First-principles data

* TiCo(110) (Pm-3m, #221), 6.2 Å thin film: DFT (r2SCAN) (remark: doubtful) electron work function 4.3 eV
* VTaN2(100) (Imm2, #44), 5.8 Å thin film: DFT-PBE electron work function 4.2 eV
* KHg2 (Imma), (100) surface, 10.2 Å film: BLYP electron work function 2.8 eV
* LiRh (P-6m2), (11-20) surface, 7.9 Å film: DFT-PBE electron work function 3.4 eV
* TiTaNbC3 (I4mm), (110) surface, 4.4 Å film: DFT-PBE electron work function 3.5 eV
* NiCuSeTe(11-20) (R3m, #160), 7.3 Å thin film: BLYP electron work function 4.4 eV
* face-centered cubic lithium metal(001), 10.8 Å thin film: SCAN electron work function 3.1 eV [experimental value: Li (phase not stated): work function = 2.9 eV (polycrystal, flagged as not well substantiated, field emission)]
* CuAs2(100) (Pnnm, #58), 7.1 Å thin film: PW91 electron work function 3.9 eV
* Ni2HfSb(10-10) (P6_3/mmc, #194), 11.0 Å thin film: RPBE electron work function 3.2 eV
* rock salt hafnium nitride(001), 11.4 Å thin film: DFT (r2SCAN) electron work function 2.1 eV [experimental value: HfN (Fm-3m): work function = 3.7 eV]
* CSi2(100) (Imm2, #44), 4.8 Å thin film: DFT-PBE electron work function 5.2 eV
* tantalum diarsenide(001) (C2/m, #12), 13.5 Å thin film: DFT (r2SCAN) electron work function 5.1 eV